First-principles data

We ran GGA-PBEsol on the (100) surface of LiCoAs (P4/nmm) (9.4 Å film) and found that its electronic density of states near the Fermi level (within about 0.2 eV) is 0.685 states/eV per atom.

When the (11-20) surface of Li2ClI (R-3m) (6.0 Å film) is calculated with HSE, the ionization potential is 6.47 eV.

When ordered Zr₀.₅Ti₀.₅O₂ (I4̄m2, no. 119) is calculated with PET-OMat-S (machine-learned potential), the volume is 13.1 Å³/atom.

We ran LDA on a sheet of MoSe2 and found that its electron affinity χ is 4.16 eV.